Calculated properties

the aqueous oxidation of the Si-C bond of Si(OSiH3)3-CH3 (a cluster model of a low-k organosilicate) by H2O2 with F⁻, 3 further explicit waters, etchant at 1 mol/L, its parts already together, multistep oxidation; r²SCAN-D4/SMD//B3LYP-D4 (remark: this method missed its lab check); largest free energy barrier at 25 °C measured from the reactants or any preceding minimum 102.5 kJ mol⁻¹; base-10 logarithm of the per-bond Eyring rate in s⁻¹ at 25 °C and a pre-associated etchant concentration of 1 mol L⁻¹ -5.2
aqueous-phase scission of the germanium–tin bond in Ge(OH)3-SnH3 (a molecular model for GeSn) by the F⁻ ion, 3 additional explicit water molecules, 1 M etchant, associative mechanism; ωB97M-V/C-PCM//B3LYP-D4 (remark: this method missed its lab check); largest free energy barrier at 25 °C measured from the reactants or any preceding minimum 78.6 kJ mol⁻¹; lg(k/s⁻¹) per bond from Eyring theory at 25 °C and c(etchant) = 1 mol/L -1.0
aqueous cleavage of the Si-O bond of Si(OH)2-O in the ring Si(OH)2O(Si(OH)2O) (a cluster model of strained SiO2) by acid hydrolysis with H3O⁺, 3 additional explicit water molecules, 1 M etchant, associative mechanism; ωB97M-V/SMD//B3LYP-D4 (remark: this method missed its lab check; the vibrations don't confirm a saddle; probably too high, as the hydronium must stay beside the bond); largest free energy barrier at 25 °C measured from the reactants or any preceding minimum 44.8 kJ mol⁻¹; lg(k/s⁻¹) per bond from Eyring theory at 25 °C and c(etchant) = 1 mol/L 4.9; per-bond log_10(k_TST/L mol⁻¹ s⁻¹) at 25 °C in the dilute limit 4.9
aqueous Si-C hydrolysis of low-k OSG (cluster model Si(OH)3-CH3), microsolvated by 3 additional waters, in pure water, direct adduct-free channel, not the lowest channel located; PBE0-D3(BJ)/SMD//B3LYP-D4 (remark: this method missed its lab check); largest free energy barrier at 25 °C measured from the reactants or any preceding minimum 201.8 kJ mol⁻¹
Y-O bond breaking by HF(aq) in Y2O3 modeled as an Y(OH)F(H2O)-OY(OH)2(H2O) cluster, +3 explicit H₂O, c(etchant) = 1 mol/L, metal first coordinates the entering group, alternative to the most favorable path found; r²SCAN-D4/SMD//B3LYP-D4 (remark: this method missed its lab check; the metal has fewer neighbors than in many solids, so may react far more easily than its film; the metal may hold too few waters; ωB97M-V's barriers on metals are below measured ones; forms with a further bridge, which can be much lower, were left out); largest free energy barrier at 25 °C measured from the reactants or any preceding minimum 46.4 kJ mol⁻¹
Si–N bond-breaking step in wet etching of silicon nitride by aqueous HF (SiF-NH at one corner of a Si4(NH)6 cage cluster, H at the others), 3 additional explicit water molecules, 1 M etchant, associative mechanism; PBE0-D3(BJ)/SMD//B3LYP-D4 (remark: this method missed its lab check; ωB97M-V's Si-N barriers are far below those from measured etch rates); largest free energy barrier at 25 °C measured from the reactants or any preceding minimum 36.5 kJ mol⁻¹; lg(k/s⁻¹) per bond from Eyring theory at 25 °C and c(etchant) = 1 mol/L 6.4
H3O⁺-mediated hydrolysis of the Si–C bond of the SiC or SiCO model cluster Si(OH)3-C(SiH3)3 in water, 3 additional explicit water molecules, 1 M etchant, associative mechanism; r²SCAN-D4/SMD//B3LYP-D4 (remark: this method missed its lab check; probably too high, as the hydronium must stay beside the bond); largest free energy barrier at 25 °C measured from the reactants or any preceding minimum 161.5 kJ mol⁻¹; lg(k/s⁻¹) per bond from Eyring theory at 25 °C and c(etchant) = 1 mol/L -15.5
F⁻-induced rupture of the Si–Si bond in the model SiGeSn cluster Si(SiH3)(SnH3)(OH)-SiH3 in water, 3 additional explicit water molecules, 1 M etchant, associative mechanism; LC-ωPBE-D3(BJ)/SMD//B3LYP-D4 (remark: this method missed its lab check); largest free energy barrier at 25 °C measured from the reactants or any preceding minimum 90.8 kJ mol⁻¹; lg(k/s⁻¹) per bond from Eyring theory at 25 °C and c(etchant) = 1 mol/L -3.1
hydrolytic splitting of the Ge–Ge bond of the Ge model cluster Ge(GeH3)(OH)2-GeH3 in water with the help of NH3, 3 additional explicit water molecules, 1 M etchant, associative mechanism; LC-ωPBE-D3(BJ)/SMD//B3LYP-D4 (remark: this method missed its lab check; ωB97M-V's barriers for Ge and SiGe are far above those from measured etch rates); largest free energy barrier at 25 °C measured from the reactants or any preceding minimum 109.4 kJ mol⁻¹; lg(k/s⁻¹) per bond from Eyring theory at 25 °C and c(etchant) = 1 mol/L -6.4
oxidative attack of peracetic acid on the Ge–Si bond of Ge(SiH3)(OH)2–SiH3 (a cluster mimicking SiGe) in aqueous medium, with 3 more explicit water molecules and 1 mol dm⁻³ etchant, oxidation in more than one step, not the most favourable route found; r²SCAN-D4/SMD//B3LYP-D4 (remark: this method missed its lab check; ωB97M-V's barriers for Ge and SiGe are far above those from measured etch rates); largest free energy barrier at 25 °C measured from the reactants or any preceding minimum 67.0 kJ mol⁻¹
the aqueous cleavage of the Si-O bond of SiF2-O in the ring SiF2O(SiH2O) (a cluster model of strained SiO2) by acid hydrolysis with H3O⁺, 3 further explicit waters, etchant at 1 mol/L, associative path; DLPNO-CCSD(T)/CBS//B3LYP-D4 plus ωB97M-V/SMD solvation (remark: this method missed its lab check; rough, as its top isn't a saddle; probably too high, as the hydronium must stay beside the bond); largest free energy barrier at 25 °C measured from the reactants or any preceding minimum 38.1 kJ mol⁻¹; lg(k/s⁻¹) per bond from Eyring theory at 25 °C and c(etchant) = 1 mol/L 6.1
cleavage of the Si–Ge bond by aqueous HF2⁻ in the SiF3-GeH3 cluster model of SiGe, 3 additional explicit water molecules, 1 M etchant, associative mechanism; PBE0-D3(BJ)/SMD//B3LYP-D4 (remark: this method missed its lab check; ωB97M-V's barriers for Ge and SiGe are far above those from measured etch rates); largest free energy barrier at 25 °C measured from the reactants or any preceding minimum 44.7 kJ mol⁻¹; lg(k/s⁻¹) per bond from Eyring theory at 25 °C and c(etchant) = 1 mol/L 5.0
the aqueous cleavage of the Si-O bond of Si(OH)3-OAl(OH)2(H2O) (a cluster model of a silicate of Al) by water, 3 further explicit waters, in pure water, an alternative to the lowest path found, associative path; PBE0-D3(BJ)/SMD//B3LYP-D4 (remark: this method missed its lab check; the metal has fewer neighbors than in many solids, so may react far more easily than its film; the metal may hold too few waters; forms with a further bridge, which can be much lower, were left out); largest free energy barrier at 25 °C measured from the reactants or any preceding minimum 85.9 kJ mol⁻¹
aqueous oxidation of the Si-Si bond of SiH(OSiH3)(SiH3)-SiH3 (a cluster model of silicon's native oxide) by peracetic acid, microsolvated by 3 additional H2O, c(etchant) = 1 mol/L, oxidation in multiple steps; r²SCAN-D4/SMD//B3LYP-D4 (remark: this method missed its lab check); largest free energy barrier at 25 °C measured from the reactants or any preceding minimum 53.8 kJ mol⁻¹; lg(k/s⁻¹) per bond from Eyring theory at 25 °C and c(etchant) = 1 mol/L 3.4
Si–Si bond oxidation in Si(OH)F2-SiH3 (Si cluster model) by aqueous HO2⁻, microsolvated by 3 additional H2O, c(etchant) = 1 mol/L, oxidation in multiple steps; r²SCAN-D4/SMD//B3LYP-D4 (remark: this method missed its lab check); largest free energy barrier at 25 °C measured from the reactants or any preceding minimum 27.1 kJ mol⁻¹; lg(k/s⁻¹) per bond from Eyring theory at 25 °C and c(etchant) = 1 mol/L 8.0
cleavage of the Ge–Ge bond in GeH2(GeH3)-GeH3 (Ge cluster model) by NH3 in aqueous solution, 3 additional explicit water molecules, 1 M etchant, direct pathway without an adduct, not the lowest path found; PBE0-D3(BJ)/SMD//B3LYP-D4 (remark: this method missed its lab check; rough, as a constrained structure stands in for a saddle; ωB97M-V's barriers for Ge and SiGe are far above those from measured etch rates); largest free energy barrier at 25 °C measured from the reactants or any preceding minimum 151.8 kJ mol⁻¹
cleavage of the Si–O bond by aqueous H2F3⁻ in the Si(OH)2F-OSi(OH)3 cluster model of SiO2, 3 additional explicit water molecules, 1 M etchant, associative mechanism; PBE0-D3(BJ)/SMD//B3LYP-D4 (remark: this method missed its lab check); largest free energy barrier at 25 °C measured from the reactants or any preceding minimum 34.1 kJ mol⁻¹; lg(k/s⁻¹) per bond from Eyring theory at 25 °C and c(etchant) = 1 mol/L 6.8
wet chemical oxidation of the Si-Si bond of SiH(SiH3)(OH)-SiH3 (Si cluster model) with aqueous H2O2, 3 extra explicit waters, c(etchant) = 1 mol/L, oxidation in one step; ωB97M-V/SMD//B3LYP-D4 (remark: this method missed its lab check; a lower path may exist); largest free energy barrier at 25 °C measured from the reactants or any preceding minimum 107.2 kJ mol⁻¹; lg(k/s⁻¹) per bond from Eyring theory at 25 °C and c(etchant) = 1 mol/L -6.0; per-bond log_10(k_TST/L mol⁻¹ s⁻¹) at 25 °C in the dilute limit -6.0
Si–O bond rupture in Si(OH)3-OH on reaction with HF in aqueous medium, 3 additional explicit water molecules, 1 M etchant, associative mechanism; ωB97M-V/C-PCM//B3LYP-D4 (remark: this method missed its lab check); largest free energy barrier at 25 °C measured from the reactants or any preceding minimum 70.6 kJ mol⁻¹; lg(k/s⁻¹) per bond from Eyring theory at 25 °C and c(etchant) = 1 mol/L 0.4
wet chemical oxidation of the Si-Si bond of SiH2(SiH3)-SiH3 (Si cluster model) with aqueous H2O2, microsolvated by 3 additional H2O, c(etchant) = 1 mol/L, oxidation in multiple steps; PBE0-D3(BJ)/SMD//B3LYP-D4 (remark: this method missed its lab check); largest free energy barrier at 25 °C measured from the reactants or any preceding minimum 119.3 kJ mol⁻¹; lg(k/s⁻¹) per bond from Eyring theory at 25 °C and c(etchant) = 1 mol/L -8.1
aqueous oxidation of the Si-Si bond of SiH(GeH3)(SiH3)-SiH3 (a cluster model of SiGe) by peracetic acid, 3 extra explicit waters, c(etchant) = 1 mol/L, oxidation in one step; ωB97M-V/C-PCM//B3LYP-D4 (remark: this method missed its lab check); largest free energy barrier at 25 °C measured from the reactants or any preceding minimum 127.9 kJ mol⁻¹; lg(k/s⁻¹) per bond from Eyring theory at 25 °C and c(etchant) = 1 mol/L -9.6
aqueous cleavage of the Sn-O bond of Sn(OH)3-OGa(OH)2(H2O) (a cluster model of an oxide of In, Ga, Zn or Sn, such as IGZO or ITO) by HF with H3O⁺, 3 more waters included explicitly, 1 mol dm⁻³ etchant with its components already associated, metal first takes up the new ligand; ωB97M-V/C-PCM//B3LYP-D4 (remark: this method missed its lab check; the metal has fewer neighbors than in many solids, so may react far more easily than its film; the metal may hold too few waters; ωB97M-V's barriers on metals are below measured ones; forms with a further bridge, which can be much lower, were left out); largest free energy barrier at 25 °C measured from the reactants or any preceding minimum 71.5 kJ mol⁻¹; base-10 logarithm of the per-bond Eyring rate in s⁻¹ at 25 °C and a pre-associated etchant concentration of 1 mol L⁻¹ 0.3
hydrolysis of Si(CH3)2(NH2)–NHSiH3 (a cluster mimicking SiCN) at the Si–N bond promoted by H3PO4(aq), extra explicit waters: 3, etchant: 1 M, mechanism: associative, path: alternative to the lowest found; ωB97M-V/C-PCM//B3LYP-D4 (remark: this method missed its lab check; ωB97M-V's Si-N barriers are far below those from measured etch rates); largest free energy barrier at 25 °C measured from the reactants or any preceding minimum 54.1 kJ mol⁻¹
cleavage of the Si–O bond by aqueous HF2⁻ in the Si(OSiH3)2Cl-OSiH3 cluster model of SiO2, 3 additional explicit water molecules, 1 M etchant, associative mechanism; PBE0-D3(BJ)/SMD//B3LYP-D4 (remark: this method missed its lab check); largest free energy barrier at 25 °C measured from the reactants or any preceding minimum 57.2 kJ mol⁻¹; lg(k/s⁻¹) per bond from Eyring theory at 25 °C and c(etchant) = 1 mol/L 2.8
the aqueous cleavage of the Si-O bond of Si(NH2)3-OSiH3 (a cluster model of silicon oxynitride) by acid hydrolysis with H3O⁺, 3 further explicit waters, etchant at 1 mol/L, an alternative to the lowest path found, associative path; ωB97M-V/SMD//B3LYP-D4 (remark: this method missed its lab check); largest free energy barrier at 25 °C measured from the reactants or any preceding minimum 104.9 kJ mol⁻¹
aqueous-phase scission of the silicon–oxygen bond in Si(OH)3-OSi(OH)3 (a molecular model for SiO2) by the F⁻ ion, 2 additional explicit water molecules, 1 M etchant, associative mechanism; r²SCAN-D4/SMD//B3LYP-D4 (remark: this method missed its lab check); largest free energy barrier at 25 °C measured from the reactants or any preceding minimum 60.4 kJ mol⁻¹; lg(k/s⁻¹) per bond from Eyring theory at 25 °C and c(etchant) = 1 mol/L 2.2
Si-O scission by OH⁻(aq) in Si(OH)3-OHf(OH)3 (Hf silicate cluster), 3 additional explicit water molecules, 1 M etchant, associative mechanism; PBE0-D3(BJ)/SMD//B3LYP-D4 (remark: this method missed its lab check; the metal has fewer neighbors than in many solids, so may react far more easily than its film; the metal may hold too few waters; forms with a further bridge, which can be much lower, were left out); largest free energy barrier at 25 °C measured from the reactants or any preceding minimum 84.8 kJ mol⁻¹; lg(k/s⁻¹) per bond from Eyring theory at 25 °C and c(etchant) = 1 mol/L -2.1
cleavage of the Si–Ge bond by aqueous OH⁻ in the SiH2(OH)-Ge(SiH3)3 cluster model of SiGe, 3 additional explicit water molecules, 1 M etchant, direct pathway without adduct formation; ωB97M-V/C-PCM//B3LYP-D4 (remark: this method missed its lab check; ωB97M-V's barriers for Ge and SiGe are far above those from measured etch rates); largest free energy barrier at 25 °C measured from the reactants or any preceding minimum 55.6 kJ mol⁻¹; lg(k/s⁻¹) per bond from Eyring theory at 25 °C and c(etchant) = 1 mol/L 3.0
cleavage of the In–Sb bond by aqueous OH⁻ in the InCl2(H2O)-SbH2 cluster model of InSb, 3 further explicit waters, etchant at 1 mol/L, an alternative to the lowest path found, hydrolysis; ωB97M-V/C-PCM//B3LYP-D4 (remark: this method missed its lab check; the metal has fewer neighbors than in many solids, so may react far more easily than its film; the metal may hold too few waters; ωB97M-V's barriers on metals are below measured ones); largest free energy barrier at 25 °C measured from the reactants or any preceding minimum 145.0 kJ mol⁻¹
the aqueous cleavage of the Sn-O bond of Sn(OH)3-OSn(OH)3 (a cluster model of SnO2) by HCl, 3 further explicit waters, etchant at 1 mol/L, its parts already together, a path on which the metal first binds the new group; PBE0-D3(BJ)/SMD//B3LYP-D4 (remark: this method missed its lab check; the metal has fewer neighbors than in many solids, so may react far more easily than its film; the metal may hold too few waters; ωB97M-V's barriers on metals are below measured ones; forms with a further bridge, which can be much lower, were left out); largest free energy barrier at 25 °C measured from the reactants or any preceding minimum 42.4 kJ mol⁻¹; base-10 logarithm of the per-bond Eyring rate in s⁻¹ at 25 °C and a pre-associated etchant concentration of 1 mol L⁻¹ 5.4
the aqueous cleavage of the In-P bond of In(OH)2(H2O)-PH2 (a cluster model of InP) by water, 2 further explicit waters, in pure water, hydrolysis; ωB97M-V/C-PCM//B3LYP-D4 (remark: this method missed its lab check; the metal has fewer neighbors than in many solids, so may react far more easily than its film; the metal may hold too few waters; ωB97M-V's barriers on metals are below measured ones); largest free energy barrier at 25 °C measured from the reactants or any preceding minimum 98.3 kJ mol⁻¹; log₁₀(k_TST/s⁻¹) per bond (pure H₂O, 25 °C) -4.4
Si-N bond-breaking reaction in wet etching of silicon nitride by aqueous F⁻ (cluster model Si(NH2)2(OH)-NHSiH3), extra explicit waters: 3, etchant: 1 M, mechanism: associative, path: alternative to the lowest found; LC-ωPBE-D3(BJ)/SMD//B3LYP-D4 (remark: this method missed its lab check; ωB97M-V's Si-N barriers are far below those from measured etch rates); largest free energy barrier at 25 °C measured from the reactants or any preceding minimum 79.6 kJ mol⁻¹